Computed values

PET-OMat-S (machine-learned potential) gives the (100) surface of La2ScGe2 (space group P4/mbm) (7.5 Å film) a surface energy γ of 1.1 J/m².
PET-OMat-S (machine-learned potential) gives a (001)-oriented surface of MnScGe (space group P4/nmm) (d_slab = 13.4 Å) a surface energy γ of 0.7 J/m².
r2SCAN predicts that a (11-20)-oriented surface of AlPdSrBa (space group R3m) (d_slab = 4.4 Å) has a surface energy γ of 0.5 J/m².
rev-vdW-DF2 gives the (001) surface of VW4Si10 (space group Fmmm) (11.3 Å film) (remark: doubtful: it includes the strain energy of another functional's geometry) a surface energy γ of 2.6 J/m².
BLYP gives the (11-20) surface of MgYNi2Si2 (space group P-3m1) (8.1 Å film) (remark: doubtful: it includes the strain energy of another functional's geometry) a surface energy γ of 1.2 J/m².
PBEsol gives the (010) surface of CaAgGe2 (space group P21/m) (8.5 Å film) a surface energy γ of 0.8 J/m².
HSE06 gives a (11-20)-oriented surface of YNaSSe (space group R3m) (d_slab = 8.0 Å) a surface energy γ of 0.8 J/m².
PET-OMat-S (machine-learned potential) gives a (110)-oriented surface of AlZnLa (space group C2/m) (d_slab = 15.8 Å) a surface energy γ of 1.2 J/m².
HSE03+SOC predicts that a (010)-oriented surface of Zn2PbCs2S4 (space group C2/m) (d_slab = 6.1 Å) (remark: doubtful: it includes the strain energy of another functional's geometry) has a surface energy γ of 0.4 J/m².
PBEsol predicts that a (100)-oriented surface of Sn4PbS5 (space group I4) (d_slab = 4.6 Å) has a surface energy γ of 0.3 J/m².
HISS+SOC gives a (100)-oriented surface of TlAuS2 (space group P4/mbm) (d_slab = 11.1 Å) (remark: doubtful: it includes the strain energy of another functional's geometry) a surface energy γ of 0.1 J/m².
PBEsol predicts that a (11-20)-oriented surface of AlNi4Hf2Mg (space group P-3m1) (d_slab = 10.3 Å) has a surface energy γ of 2.0 J/m².